Simulation summary

Calculations on Sc3As2 (space group Pnma) with DFT (r2SCAN) yield an imaginary part of the interband dielectric function at 3 eV of 12 and an imaginary part of the interband dielectric function at 5 eV of 9.3.
Calculations on CP2Sc4 (space group Pbam) with DFT (r2SCAN) (remark: metallic, and in good metals electrons carry most of the heat) yield a Pugh ratio (K/G) of 1.59, a longitudinal speed of sound of 7.61 km/s, a transverse speed of sound of 4.46 km/s, an average speed of sound of 4.94 km/s, a T_Debye of 562 K and a minimum lattice thermal conductivity κ_min of 1.3 W m⁻¹ K⁻¹.
Calculations on C6H16N4O6 (space group P21/c) with r2SCAN+SOC yield a VB spin splitting of 0.00 meV, a coefficient α of the SOC-induced valence-band spin splitting of 0.00 eV Å, a conduction-electron spin splitting of 0.00 meV and a conduction-band spin-splitting coefficient α of 0.00 eV Å.
With DFT (r2SCAN), we obtain for Cu2NiPd (space group P4/mmm) a Ni-site Vzz of -7.11 ×10²¹ V/m², an EFG asymmetry parameter η at the Ni site of 0.02, an absolute value of the nuclear quadrupole coupling constant of nickel of 27.8 MHz, a maximum nickel nuclear quadrupole resonance (NQR) frequency of 13.9 MHz, a Pd-site Vzz of -3.05 ×10²¹ V/m² and an EFG asymmetry parameter η at the Pd site of 0.20.
Calculations on ordered TiIn0.5Ga0.5 (space group P4/mmm) with DFT (r2SCAN) yield a NN In–Ga separation of 2.88 Å and a Ti–Ti nearest-neighbor distance of 2.88 Å.
Calculations on RuV4S8 (space group P63/mmc) with DFT (r2SCAN) yield a ρλ along the worst axis of 98.5 ×10⁻¹⁶ Ω m² and a charge-current spin polarization Pj of 18 %.
With r2SCAN+SOC, we obtain for Mo2S6W (space group P3m1) a VB spin splitting of 0.00 meV and a conduction-electron spin splitting of 3 meV.
With r2SCAN+rVV10, we obtain for BrI5Li6 (space group C2/m) a NN Li–Br separation of 2.82 Å and a NN Li–I separation of 2.92 Å.
With DFT (r2SCAN), we obtain for AuGa2Zn5 (space group Cm) a density of electronic states at εF of 0.27 per eV per atom.
With r2SCAN+rVV10 shifted to the HSE06 gap, we obtain for BeK2MgP2 (space group Ibam) a calculated absorption edge offset above Eg of 0.40 eV, an absorption threshold for vertical transitions at α = 10 μm⁻¹ of 3.36 eV, a 589 nm absorption coefficient due to k-conserving transitions of 0.00 per μm and a theoretical maximum power conversion efficiency of a 0.5 μm thick solar cell from direct absorption of 7.0 %.
With DFT (r2SCAN), we obtain for FrInPb (space group P4/nmm) a NN In–Pb separation of 3.13 Å and a NN Fr–Pb separation of 3.89 Å.
Calculations on Al4Au3RhY2 (space group P-4m2) with DFT (r2SCAN) yield a real part ε1 of the complex permittivity for 633 nm light of -5.1 and an imaginary part of the dielectric function at 633 nm of 12.